Calculated properties

Compound & Symmetry & Case & Method & Remark & Result & expt. \\
\hline
Rh$_3$IrS$_6$ & P-1 & temperature: 900, bands: hse06, carriers: holes, doping: 19 & phonons at Γ and the response to a field (r2SCAN+rVV10) & - & static permittivity, as AMSET was given it 21.1; polar phonon's effective energy 28 meV & - \\
Ba2La2Nd2Mg3HfTa2O18 & P-1 & - & DFT-HSE06 & 4f levels left out & calculated least direct gap 5.68 eV & - \\
Cu$_3$SnP$_7$ & P2$_1$/m & - & DFT-r2SCAN & - & magnetic moment 0.00 μB per atom & - \\
Ho$_3$Zr$_2$Al$_4$ & P6$_3$/mcm & - & DFT-r2SCAN & - & volume 22.5 Å³ per atom & - \\
Li$_6$NbSe$_4$I$_3$ & R3 & temperature: 300 & Boltzmann equation in PET-MAD, on a structure that the potential relaxed and DFT didn't & - & mean lattice thermal conductivity at 300 K by the Boltzmann equation in a learned potential 1.78 W/(m K); lattice thermal conductivity in its best direction at 300 K by the Boltzmann equation in a learned potential 1.83 W/(m K); lattice thermal conductivity in its worst direction at 300 K by the Boltzmann equation in a learned potential 1.75 W/(m K); ratio of the best direction's lattice thermal conductivity to the worst's at 300 K by the Boltzmann equation in a learned potential 1.05; mean lattice thermal conductivity with one isotope of each element at 300 K by the Boltzmann equation in a learned potential 1.79 W/(m K); mean width of the phonons, as a share of their frequency, at 300 K by the Boltzmann equation in a learned potential 3.47 % & - \\
Mo$_3$C$_2$ & Pnnm & - & DFT-r2SCAN & - & density 8.95 g/cm³; energy above competing phases 80 meV/atom; cohesive energy 6.49 eV/atom; states at Fermi level 0.48 per eV per atom & - \\
LiLa$_3$Y$_3$Al$_3$Se$_{14}$ & P3 & - & r2SCAN+rVV10 & - & bulk modulus 54 GPa & - \\
TlPaO$_3$ (110) surface & Pm-3m & - & DFT-r2SCAN & - & surface energy 0.95 J/m² & - \\
NaMnInF$_6$ (110) surface & P4$_2$nm & - & r2SCAN+U & - & ionization energy 6.82 eV & - \\
Hf$_2$CoCuSn$_2$ & P-42c & - & DFT-r2SCAN & - & shear modulus 81 GPa; Young's modulus 201 GPa & - \\
Ag$_4$Br & Cmcm & - & rev-vdW-DF2 & - & magnetic moment 0.00 μB per atom & - \\
Ir$_3$Te$_8$ & P2/m & - & r2SCAN, for the best-conducting or the mean polarisation & above a zero of ε1 at 0.85 eV that is too damped to count & energy of the lowest plasmon for the best-conducting or the mean polarisation 18.68 eV & - \\
SrMnO$_3$ & Pm-3m & temperature: 300 & DFT-r2SCAN & - & share of the heat-carrying phonons' scattering that is by four-phonon collisions at 300 K by the Boltzmann equation in r2SCAN 11.1 %; free path beyond which half of the heat is carried at 300 K by the Boltzmann equation in r2SCAN 5.8 nm & - \\
Cd$_4$AsP$_3$ (001) surface & P2$_1$ & - & r2SCAN+rVV10 & - & surface energy 0.72 J/m² & - \\
Rb$_2$GeH$_2$ (011) surface & P-1 & - & DFT-r2SCAN & - & work function 2.10 eV & - \\
BaGa$_2$Si$_4$ (001) surface & Cmc2$_1$ & - & DFT-r2SCAN & - & surface energy 0.90 J/m² & - \\
Ca$_6$Ta$_7$N$_{14}$ & R-3 & wavelength: 555, thickness: 200 & DFT-PBEsol & - & contrast of the reflectance between polarisations at 555 nm 2 points & - \\
ScPb3 & Pm-3m & (111) surface & DFT-r2SCAN & - & surface energy 0.31 J/m² & - \\
SiS$_2$ & Fdd2 & - & DFT-r2SCAN & - & largest acousto-optic figure of merit for longitudinal sound 109.17 10⁻¹⁵ s³/kg; largest Brillouin figure n⁷p²/ρv 1804.4 10⁻⁹ m² s/kg & - \\
GaAl$_3$As$_4$ & P6$_3$mc & - & DFT-HSE06 & - & calculated band gap 1.84 eV & Ga0.25Al0.75As (alloy, F-43m): band gap = 2.0 eV (300 K, indirect, Schottky barrier photoresponse) \\
Pd$_6$O$_3$BrCl$_5$ & I-4m2 & - & DFT-r2SCAN & - & volume 20.2 Å³ per atom & - \\
Mg$_3$P$_2$ & P-3m1 & - & r2SCAN with independent particles and G0W0's gap, at long wavelengths & - & long-wave birefringence by independent particles 0.095; long-wave refractive index by independent particles 2.76 & - \\
Sn$_5$SeS$_4$ & Cmc2$_1$ & - & DFT-r2SCAN & - & bulk modulus 22 GPa & - \\
Sb$_4$Te$_3$ & R-3m & - & rev-vdW-DF2 & - & magnetic moment 0.00 μB per atom & - \\